Simulation summary

SrNiSi₂ in R3m, (11-20) surface plane, 9.7 Å thick film by mBEEF (remark: doubtful) → density of states within about 0.2 eV of the Fermi energy 0.448 states/eV per atom
V₄CrMn in P4/mmm, (110) surface plane, 4.1 Å thick film by r2SCAN+rVV10 → density of states within about 0.2 eV of the Fermi energy 1.520 states/eV per atom
Zr₃NO in R-3 by DFT-PBEsol → density of states within about 0.2 eV of the Fermi energy 0.491 states/eV per atom, polycrystalline shear modulus in the Voigt-Reuss-Hill approximation 114.3 GPa, Young's modulus (Voigt–Reuss–Hill average) 288.2 GPa, C11 359.3 GPa, C12 107.8 GPa, C13 133.1 GPa
LaYAsSb in R3m, (11-20) surface, 8.6 Å film by DFT-PBEsol → density of states within about 0.2 eV of the Fermi energy 0.236 states/eV per atom
YAuCuIn, (110) surface slab, ~10 Å thick, outermost Au replaced by Cd by MGGAC → density of states within about 0.2 eV of the Fermi energy 0.530 states/eV per atom
Zr5Se4 in I4/m by DFT (r2SCAN) → density of states within about 0.2 eV of the Fermi energy 0.628 states/eV per atom
ordered Hf₀.₅Zr₀.₂₅Ti₀.₂₅N in C2/m, (010) surface plane, 6.3 Å thick film by DFT-PBEsol → density of states within about 0.2 eV of the Fermi energy 0.469 states/eV per atom
WPt₄Cu₃ in I4/mmm, (100) surface plane, 9.7 Å thick film by r2SCAN+SOC → density of states within about 0.2 eV of the Fermi energy 0.593 states/eV per atom
Ca₄IrCu in C2/c, (001) surface plane, 10.6 Å thick film by vdW-DF3-opt1 → density of states within about 0.2 eV of the Fermi energy 0.663 states/eV per atom
Zr₃Ti₂TaN₆ in C2/m, (010) surface plane, 4.7 Å thick film by DFT (r2SCAN) → density of states within about 0.2 eV of the Fermi energy 0.548 states/eV per atom
Au₂Sn₃ in R-3c by r2SCAN+D3(BJ) → density of states within about 0.2 eV of the Fermi energy 0.410 states/eV per atom
Ca2Zn3Ge in Pmc21, (110) surface, 7.6 Å film by BEEF-vdW → density of states within about 0.2 eV of the Fermi energy 0.612 states/eV per atom
Hf₂TaSi₂, (100) surface slab, roughly 14 angstroms thick, using the ordered phase's crystallographic axes by hybrid DFT (HSE06) → density of states within about 0.2 eV of the Fermi energy 0.492 states/eV per atom
Zr₂TiSi₂ in P4/mbm, (100) surface plane, 13.6 Å thick film by DFT (r2SCAN) → density of states within about 0.2 eV of the Fermi energy 0.960 states/eV per atom
Mg₃LaY₂Ir₃ in Amm2 by HSE12 → density of states within about 0.2 eV of the Fermi energy 0.399 states/eV per atom
Pt₃Te₈ in R-3, (0001) surface plane, 7.2 Å thick film by DFT (LDA) → density of states within about 0.2 eV of the Fermi energy 0.422 states/eV per atom
ZrIrCuAl in F-43m, (110) surface plane, 8.9 Å thick film by DFT (r2SCAN) → density of states within about 0.2 eV of the Fermi energy 0.560 states/eV per atom
HfIn₂ in Cmmm, (010) surface plane, 13.5 Å thick film by rMS-RPBEl → density of states within about 0.2 eV of the Fermi energy 0.407 states/eV per atom
Hf₂MnRh in P4/mmm, (110) surface plane, 8.9 Å thick film by hybrid DFT (HSE06) → density of states within about 0.2 eV of the Fermi energy 0.322 states/eV per atom, spin polarization near the Fermi level -24.72 %, largest atomic spin magnetic moment 3.837 μB
Ta₂Mn₃Si in P6₃/mmc, (10-10) surface plane, 8.3 Å thick film by hybrid DFT (HSE06) → density of states within about 0.2 eV of the Fermi energy 0.444 states/eV per atom, largest atomic spin magnetic moment 4.003 μB
AgCu₅ in Cmmm, (010) surface plane, 5.5 Å thick film by HISS → density of states within about 0.2 eV of the Fermi energy 0.268 states/eV per atom
Si₂C in I4₁/amd, (110) surface plane, 8.0 Å thick film by hybrid DFT (HSE06) → density of states within about 0.2 eV of the Fermi energy 0.099 states/eV per atom
Co₃Ag₂Al in C2/m, (100) surface plane, 4.1 Å thick film by DFT (r2SCAN) → density of states within about 0.2 eV of the Fermi energy 0.674 states/eV per atom, spin polarization near the Fermi level -50.98 %, largest atomic spin magnetic moment 1.960 μB
InBi in P-6m2, (11-20) surface, 15.4 Å film by AM05 → density of states within about 0.2 eV of the Fermi energy 0.433 states/eV per atom
Ir in P6₃/mmc, (0001) surface plane, 11.1 Å thick film by optPBE-vdW → density of states within about 0.2 eV of the Fermi energy 1.239 states/eV per atom
CaAg₃Ga₃ in P2₁/m, (010) surface plane, 8.7 Å thick film by DFT-PBEsol (remark: doubtful) → density of states within about 0.2 eV of the Fermi energy 0.417 states/eV per atom
Fe₇Ga₃ in C2/m, (100) surface plane, 12.7 Å thick film by BEEF-vdW → density of states within about 0.2 eV of the Fermi energy 0.655 states/eV per atom, spin polarization near the Fermi level -50.84 %, largest atomic spin magnetic moment 2.686 μB
Y₂SnC in P6₃/mmc by vdW-DF3-opt1 → density of states within about 0.2 eV of the Fermi energy 0.382 states/eV per atom
TaCo₂In in Fm-3m by mBEEF → density of states within about 0.2 eV of the Fermi energy 0.245 states/eV per atom, Fermi velocity averaged over the Fermi surface 4.446 10⁵ m/s, spin polarization near the Fermi level 64.01 %, largest atomic spin magnetic moment 1.200 μB
Co₃Pt in I4/mmm, (100) surface plane, 5.4 Å thick film by DFT (r2SCAN) → density of states within about 0.2 eV of the Fermi energy 0.710 states/eV per atom, spin polarization near the Fermi level -60.92 %, largest atomic spin magnetic moment 2.118 μB
HfCrSi in Pnma, (010) surface plane, 6.8 Å thick film by DFT (r2SCAN) → density of states within about 0.2 eV of the Fermi energy 0.592 states/eV per atom
NbIr₂ in I4₁/amd, (001) surface plane, 18.0 Å thick film by v2-sregTM → density of states within about 0.2 eV of the Fermi energy 0.619 states/eV per atom